DFT results

We ran r2SCAN+rVV10 on interstitial O near the interface of amorphous HfO2 on monolayer WS2 (0.1 Å into the monolayer WS2 from interface 1, bonded to 1 S at charge 0, bonded to 1 H + 1 Hf at charge -2) (remark: one site in one model; one charge is only metastable; the defect moves or rebonds away from this site; the same calculation in HSE06 missed its lab check) and found that its Fermi level at the -1/-2 charge-state crossover, relative to the monolayer WS2 VBM is -0.12 eV.